Computed values

crystal	space group	system	theory	remark	combined contribution of all magnesium atoms to the net spin magnetisation [electrons]	combined contribution of all oxygen atoms to the net spin magnetisation [electrons]	combined contribution of all tin atoms to the net spin magnetisation [electrons]
MgO	Fm-3m	Sn on Mg's site, charge +1, spin 1/2, about Oh symmetry	PBEsol on HSE06 geometries	this charge is never the stable one	0.10	0.61	0.29